rhombohedral Al1 La2 O6 Sc1 in No. 148, neutral missing O atom (v_O), 30-atom cell
functional: HSE06 hybrid DFT
calculated largest Eg near the Fermi energy: 2.654 eV
calculated energy of the lowest unoccupied state relative to the highest occupied state: 1.800 eV

cubic ordered Cd0.25Zn0.75Se in No. 215, Ga dopant on a Cd site (Ga_Cd), 1 in 4
functional: DFT (PBEsol)
substitutional energy: 1.00 eV

triclinic Al6 Ga4 In1 N12 Sc1 in No. 1
functional: r2SCAN meta-GGA
cell volume per atom: 11.4 Å^3/atom

rutile SnO2 in P42/mnm, N substituting for O, under +2% of biaxial strain in the (001) plane, 1 in 16
functional: DFT (PBEsol)
remark: doubtful
maximum atom-resolved spin moment: 0.580 Bohr magnetons

cubic manganese hexafluorozirconate, neutral missing Mn atom (v_Mn), 32-atom cell
functional: DFT (PBEsol)
M_tot per cell: 13 Bohr magnetons
maximum atom-resolved spin moment: 3.982 Bohr magnetons

tetragonal Mo1 N1 Ti1(110) in No. 109, 4.4 Å film
functional: DFT (PBEsol)
N(E) within ~0.2 eV of EF: 1.017 states/eV per atom

GaAl4P5 in Imm2
functional: DFT (PBEsol)
a-axis lattice constant: 3.865 Å
cell parameter along the b axis: 19.32 Å
c-axis length: 5.463 Å
mass density: 2.707 g/cc
mean nearest-neighbour (NN) spacing: 2.365 Å
smallest interatomic separation: 2.361 Å

monoclinic ordered Sn0.5Ge0.5Te in No. 8
functional: PET-OMat-S (machine-learned potential)
formation energy from the elements: -0.19 eV atom⁻¹